DFT results

Crystal	Symmetry	System	Method	Remark	Electron affinity χ [eV]	measured
Cu2Ga2SeS3	C2	(11-1) surface, ending in GaS2 over Cu, from the bulk band edges	HSE06	-	3.99	-
monoclinic NbMgF6(100) surface	C2/m	top layer a half layer of F, then 2 F and MgNb, from the bulk band edges	r2SCAN	-	4.53	-
galena (PbS)	Fm-3m	(100) surface, ending in PbS over PbS, from the bulk band edges	r²SCAN+rVV10	-	3.69	PbS (Fm-3m): electron affinity 4.6 eV (300 K)
pyrite-type OsS2	Pa-3	(110) surface, ending in S over Os2S2, from the bulk band edges	r2SCAN	-	5.36	-
beta-Zn2P2O7	C2/m	(11-1) surface, ending in half a plane of O over half a plane of O and P, from the bulk band edges	r2SCAN	-	4.60	-
Na2NiCrF7	Imma	(011) surface, ending in F (out of 3 F) over F, from the bulk band edges	HSE06	-	3.46	-
monoclinic RhY2SrO6(001) surface	P21/c	top layer O, then O and SrRh, from the bulk band edges	r2SCAN	-	3.55	-
Ba2ZnSbP	P21/m	(100) surface, ending in P over Ba, from the bulk band edges	HSE06	-	2.25	-
CaAl2O(BO3)2	R-3c	(0001) surface, ending in half a plane of Ca over O3B, from the bulk band edges	HSE06	-	-0.60	-
Ni(OH)2	P-3m1	(01-13) surface, ending in 0.5 H (out of NiH2) over half a plane of O, Ni0.5H0.5 (out of NiH2), half a plane of O, half a plane of O, Ni0.5H1.5 (out of NiH2), half a plane of O, O, NiH1.5 (out of NiH2) and O, from the bulk band edges	r²SCAN+U+rVV10	-	0.71	-
monoclinic LiBS2O8(010) surface	Pc	top layer a half layer of O, then O, O, LiO, S, S, B, O, O, O, O, O, O, O, O, B, S, S, LiO, O, O, 2 O and O, from the bulk band edges	HSE06	-	2.03	-
orthorhombic NiSrC2(102) surface	Amm2	top layer 2 C, then Sr, from the bulk band edges	HSE06	-	2.00	-
triclinic silver(II) hexafluoroantimonate(001) surface	P-1	top layer F, then F and SbF, from the bulk band edges	r²SCAN+rVV10	The electron affinity lies outside the usual range, so it may be wrong	9.16	-
Zr2Pt2GaBi	I-42d	(112) surface, ending in GaBi over Pt, from the bulk band edges	r2SCAN	-	3.99	-
monoclinic Cd2HgTe3(33-1) surface	Cc	top layer Cd2HgTe3, then Cd2HgTe3, from the bulk band edges	HSE06	-	4.56	-
icosahedral boron arsenide (B6As)	-	(0001) facet, top layer 3 B, then As, from the bulk band edges	r2SCAN	-	3.73	-